DFT results

With r2SCAN, we obtain for tetragonal ZrNi2Si2 (I4/mmm) (r2SCAN structure) a Sharvin conductance per unit area through the (001) plane of 0.908 ×10¹⁵ S/m², a Sharvin conductance per unit area through the (100) plane of 0.699 ×10¹⁵ S/m², a Sharvin conductance per unit area through the (110) plane of 0.671 ×10¹⁵ S/m², a Sharvin conductance per unit area through the (101) plane of 0.747 ×10¹⁵ S/m² and a Sharvin conductance per unit area through the (111) plane of 0.682 ×10¹⁵ S/m².

With HSE06, we obtain for tetragonal LaCu4P3 (P4/nmm) (r2SCAN structure) a Sharvin conductance per unit area through the (001) plane of 0.147 ×10¹⁵ S/m², a Sharvin conductance per unit area through the (100) plane of 0.190 ×10¹⁵ S/m², a Sharvin conductance per unit area through the (110) plane of 0.201 ×10¹⁵ S/m², a Sharvin conductance per unit area through the (101) plane of 0.199 ×10¹⁵ S/m² and a Sharvin conductance per unit area through the (111) plane of 0.206 ×10¹⁵ S/m².